Computed values

Task: estimate the r2SCAN+rVV10 result for a free-standing (112) film of 8 cation layers cut from tetragonal (P42/nmc) HfO2 (indexed on a 3.6 × 3.6 × 5.2 Å cell, with 3 HF taken up on each face per 36 Å² cell) (remark: not checked against measurements; the bare film is only metastable; it may have no barrier to the lower form; only metastable).
Answer: [E(slab + n HF) − E(bare slab) − n E(HF)]/n -2.292 eV